Formula & Space group & Case & Theory & Result \\
\hline
LaPdGe₂Si(100) surface & No. 107 & 4.4 Å film & DFT-r2SCAN & nearest-neighbor distance averaged over all atoms 2.628 Å; distance between the top and bottom atomic planes of the slab 2.548 Å; shortest interatomic contact 2.447 Å \\
zeta-Ti₄N₃(112̄0) surface & - & 5.9 Å film & DFT-r2SCAN & nearest-neighbor distance averaged over all atoms 1.980 Å; distance between the top and bottom atomic planes of the slab 4.418 Å; shortest interatomic contact 1.887 Å \\
Al₂SbBi & - & slab cut parallel to the (110) plane, about 9 Å thick, with P for the outermost Bi & DFT-PBEsol & nearest-neighbor distance averaged over all atoms 2.524 Å; thickness excluding van der Waals radii 7.030 Å; nearest-neighbour distance from a substitution site to the rest of the slab 2.358 Å \\
RuZnO₄(001) surface & No. 13 & 10.0 Å film & DFT-r2SCAN & nearest-neighbor distance averaged over all atoms 1.832 Å; distance between the top and bottom atomic planes of the slab 9.367 Å; shortest interatomic contact 1.740 Å \\
PdAu₂Zn₂(0001) surface & No. 166 & 9.5 Å film & DFT-r2SCAN & nearest-neighbor distance averaged over all atoms 2.578 Å; distance between the top and bottom atomic planes of the slab 7.835 Å; shortest interatomic contact 2.538 Å \\
FeAl3 & P42/mnm & (001) surface, 6.3 Å film & DFT-r2SCAN & nearest-neighbor distance averaged over all atoms 2.316 Å; distance between the top and bottom atomic planes of the slab 5.675 Å; shortest interatomic contact 2.297 Å \\
SnSeTe(100) surface & No. 12 & 11.6 Å film & DFT-PBEsol & nearest-neighbor distance averaged over all atoms 2.805 Å; distance between the top and bottom atomic planes of the slab 9.230 Å; shortest interatomic contact 2.715 Å \\
Sr₂ZnPBi(010) surface & No. 11 & 6.7 Å film & DFT-HSE06 & nearest-neighbor distance averaged over all atoms 2.672 Å; distance between the top and bottom atomic planes of the slab 5.946 Å; shortest interatomic contact 2.208 Å \\
hcp Sn(101̄0) surface & No. 194 & 11.7 Å film & DFT-PBEsol & nearest-neighbor distance averaged over all atoms 3.241 Å; distance between the top and bottom atomic planes of the slab 9.384 Å; shortest interatomic contact 3.221 Å \\
AuInTe₂(001) surface & No. 121 & 20.7 Å film & DFT-HSE06 & nearest-neighbor distance averaged over all atoms 2.646 Å; shortest interatomic contact 2.569 Å \\
ScZrCu₄Ga₂(112̄0) surface & No. 187 & 10.4 Å film & DFT-r2SCAN & nearest-neighbor distance averaged over all atoms 2.549 Å; distance between the top and bottom atomic planes of the slab 8.449 Å; shortest interatomic contact 2.468 Å \\
Hf₂Zr₂TiSe₁₀ & No. 8 & atomically thin sheet, 1 layer & HSE06+D3 & nearest-neighbor distance averaged over all atoms 2.629 Å; thickness excluding van der Waals radii 3.194 Å; length of lattice vector a 3.726 Å; unit-cell parameter b 32.19 Å \\